First-principles data

- amorphous SiO2 with 4.1 OH per nm², RuO4 adsorbed on a full inhibitor layer of pivalic acid (bound by tBuCOOH + OH* → C5H9O2* + H2O; 2.8 per nm²), 1.45 nm² cell, gas at 10 Pa: transition-state theory on HSE06-D3(BJ)//r2SCAN+rVV10 (remark: not checked against measurements; one patch of a glass that a learned potential made; the slab has a lower form; with estimated vibrations) log10 of the fractional coverage of physisorbed or chemisorbed intact molecules in equilibrium with the gas at 250 °C, not counting reactions -6.5